First-principles data

A neutral O vacancy (next to 1 Mg, 2 Sn and 1 Zn) in magnesium zinc tin oxide Mg₃ZnSn₂O₈ [Imm2, no. 44] (28-atom cell, from the pure elements) was studied in SevenNet-0+D3(BJ) (machine-learned potential), where its defect formation energy equals 5.17 eV.
Within PBEsol+DMFT, the copper zinc oxide Cu₆ZnO₈ [Fm3̄m, no. 225] is found to have a highest long-lived on-site d-electron moment in the paramagnetic (PM) phase of 0.382 μ_B, a maximum equal-time d-shell moment of 0.881 μ_B and a mass enhancement factor of 2.899.